We ran ωB97X-D3(BJ) on the gas-phase abstraction Cu(dmap)2 + OH → Cu(CH3N(CH2)CH2CH(CH3)O)(dmap) + H2O (dmap: 1-dimethylamino-2-propoxide) and found that its charge on Cu in the first product from Hirshfeld population analysis is 0.50 e, its distance between the newly bonded O and H atoms in the second product is 0.96 angstrom, its MBO of the newly formed O–H bond in product 2 is 1.00 and its O Hirshfeld charge (product 2) is -0.33 e.
We ran ωB97X-D3(BJ) on the gas-phase abstraction Cu(P(CH3)3)(acac) + Cl → Cu(P(CH2)(CH3)2)(acac) + HCl (acac: acetylacetonate) and found that its charge on Cu in the first product from Hirshfeld population analysis is 0.46 e, its distance between the newly bonded Cl and H atoms in the second product is 1.28 angstrom, its MBO of the newly formed Cl–H bond in product 2 is 0.99 and its Cl Hirshfeld charge (product 2) is -0.13 e.
When the gas-phase reaction Cu(dmap)2 + CH3 → Cu(CH3N(CH3)CHCH(CH3)O)(dmap) + CH4 (dmap: 1-dimethylamino-2-propoxide) is calculated with ωB97X-D3(BJ), the charge on Cu in the first product from Hirshfeld population analysis is 0.47 e, the distance between the newly bonded C and H atoms in the second product is 1.10 angstrom, the MBO of the newly formed C–H bond in product 2 is 1.00 and the C Hirshfeld charge (product 2) is -0.17 e.